{"formula": "missing Ru atom in amorphous Ru50Ta50", "case": "averaged over sites", "xc": "RPBE on r2SCAN geometries", "remark": "not checked against measurements; a learned potential made the glass; only 2 sites gave a value; sites were chosen for an easy hop of the host's atom", "barrier for a neighbouring Ru atom to hop in [eV]": 0.61}